* SrHF in F-43m, +1.5% biaxial strain in the (001) plane: DFT (PBEsol) calculated minimum direct band gap 4.508 eV
* BiCsF$_4$ in R$\bar{3}$m, under 1.5 GPa pressure: DFT-LDA calculated minimum direct band gap 4.543 eV
* SnO, sheet, +1% biaxial strain in its plane: DFT (PBE) calculated minimum direct band gap 3.095 eV
* Al$_2$Ga$_4$P$_5$As in Cm, +2% biaxial strain parallel to (001): GW (G0W0@PBE) calculated minimum direct band gap 1.908 eV
* AlAuAsI in R3m, -0.8% biaxial strain parallel to (0001): HSE06@PBE calculated minimum direct band gap 1.672 eV
* Zn3SSeTe in No. 8: HSE06@PBE calculated minimum direct band gap 1.870 eV
* ordered In$_{0.5}$Ga$_{0.5}$P in Cm: DFT (PBEsol) calculated minimum direct band gap 0.735 eV; vs measured: In0.5Ga0.5P (alloy, F-43m): band gap 1.9 eV (298 K, direct, random alloy (disordered Ga/In))
* ordered AlP$_{0.5}$As$_{0.5}$ in P3m1: HSE06@PBE calculated minimum direct band gap 2.923 eV
* wurtzite AlP in P6$_3$mc: GW (G0W0@PBE) calculated minimum direct band gap 3.354 eV; vs measured: AlP (F-43m): smallest direct gap 3.6 eV (298 K)
* PbBaS$_2$ in R$\bar{3}$m: GW (G0W0@PBE) calculated minimum direct band gap 2.476 eV
* CuAu-ordered GaAlN2 in P-4m2, +3% uniaxial strain along [001]: DFT-LDA calculated minimum direct band gap 2.884 eV
* W2Mo2S3Se5 in P3m1: DFT (PBE) calculated minimum direct band gap 1.027 eV